Simulation summary

crystal & system & theory & remark & result \\
\hline
BCl$_{2}$* dissociation to BCl* + Cl* at the (111) surface of iridium & - & r²SCAN+rVV10//rev-vdW-DF2 & not checked against measurements & reaction energy (each species adsorbed separately) -0.86 eV \\
otherwise H-covered Si(001)-2×1 & reaction BH3(g) → BH2* + H* (dissociative adsorption) at neighbouring atoms of two dimers in one row (bare Si and bare Si), 2.36 nm² cell & r²SCAN+rVV10 & not checked against measurements & reaction energy (from the separated reactants to the product) -2.38 eV \\
TiN(100) (clean surface) & reaction [C5H7O2]* + Ru(C6H6)(chd) → [C5H7O2]Ru(C6H6)* + chd (Ru(C6H6)(chd) = (benzene)(1,3-cyclohexadiene)ruthenium) at a full inhibitor layer of acetylacetone (enol) (bound by Hacac → C5H7O2* + ½ H2; 3.4 per nm²), less one molecule per cell,, supercell area of 1.78 nm² & optB88-vdW//r²SCAN+rVV10 & not checked against measurements & reaction energy (from the separated reactants to the adsorbed products) 0.73 eV \\
the reaction CH3C(C)CH2* → CH3C(C)CH* + H* on Al-terminated RuAl(100) & - & rev-vdW-DF2 & not checked against measurements & reaction energy (each species adsorbed separately) 0.40 eV \\
the reaction SiH4* → SiH3* + H* on Mo(110) precovered with 5.3 Cl per nm² & 1.12 nm² cell & rev-vdW-DF2 & not checked against measurements; the layer rearranges into a higher form than its reference, and a lower one may exist; it may split as it lands & reaction energy (each species adsorbed separately) -0.51 eV \\
bare GaAs(110) surface & reaction Zn (adatom) + Ga (top layer) → Zn (top layer) + Ga (adatom) (an adatom's exchange into the top layer), surface supercell of 1.35 nm² & rev-vdW-DF2//r²SCAN+rVV10 & not checked against measurements & reaction energy 0.08 eV \\
amorphous WO$_{3}$ with an OH density of 4.1 nm⁻², as a model of native W oxide & reaction Ru(dmbd)(CO)3 → Ru(dmbd)(CO)2* + CO (Ru(dmbd)(CO)3 = tricarbonyl(2,3-dimethylbutadiene)ruthenium), supercell area of 1.46 nm² & optB88-vdW//r²SCAN+rVV10 & not checked against measurements; one patch of a glass that a learned potential made & reaction energy (from the separated reactants to the adsorbed products) 0.47 eV; reaction energy (from the separated reactants to the separated products) 0.64 eV; desorption energy of the gaseous product 0.17 eV \\
the reaction CH3CH2C(C)O* + O* → CH3CHC(C)O* + OH* on Ru(10-15) & - & r²SCAN+rVV10//rev-vdW-DF2 & not checked against measurements & reaction energy (each species adsorbed separately) 0.04 eV \\
the reaction CHC(O)O* → CO2* + CH* on Cu(111) & - & rev-vdW-DF2 & not checked against measurements & reaction energy (each species adsorbed separately) 0.04 eV \\
non-crystalline SiOₓ of composition x = 1.75 (Si$_{40}$O$_{70}$ cell) & reaction Si-O + NH3 → Si-NH2 + H-O of one molecule with one Si-O bond, for one 1.63 Å Si–O bond chosen for its low-energy transition state, attacked Si coordinated by 4 O, leaving O by 2 Si, Si–O–Si angle 140° & PBE0-D3(BJ) on r²SCAN+rVV10 geometries & the same calculation in r2SCAN+rVV10 missed its lab check on reaction energies; the glass is a bond-switching model & reaction energy (from the free gas and the empty glass, negative if favourable) -0.02 eV \\
bare (110) face of tungsten & reaction MoOCl4 → MoOCl3* + Cl* at a full inhibitor layer of ethanol (bound by EtOH → C2H5O* + ½ H2; 6.7 per nm²), supercell area of 1.48 nm² & rev-vdW-DF2//r²SCAN+rVV10 & not checked against measurements; includes a rearrangement of the surface & reaction energy (from the separated reactants to the adsorbed products) -2.04 eV \\
amorphous TiO$_{2}$ with 4.1 OH/nm² & reaction O-[C5H13O2Si]* + HfCl4 → O-HfCl3* + [C5H13O2Si]Cl* at a full inhibitor layer of trimethoxy(propyl)silane (bound by Si(nPr)(OMe)3 + H* → SiC5H13O2* + CH4O; 2.0 per nm²), less one molecule per cell,, supercell area of 1.46 nm² & r²SCAN+rVV10 & not checked against measurements; one patch of a glass that a learned potential made; other bonds change too & reaction energy (from the separated reactants to the adsorbed products) -0.55 eV \\